Calculated properties

Cl3GaI2Na4 [Cm] by GGA-PBEsol => transverse speed of sound in a polycrystal 1.807 km/s, elastic Debye temperature 200.2 K
AlAsInP [P2221] by r²SCAN => transverse speed of sound in a polycrystal 3.025 km/s, elastic Debye temperature 346.9 K
BiNbO6Pb2 [C2/m] by GGA-PBEsol => transverse speed of sound in a polycrystal 1.936 km/s, elastic Debye temperature 264.6 K
RbH2SI [Pmma] by GGA-PBEsol => transverse speed of sound in a polycrystal 1.046 km/s, elastic Debye temperature 111.1 K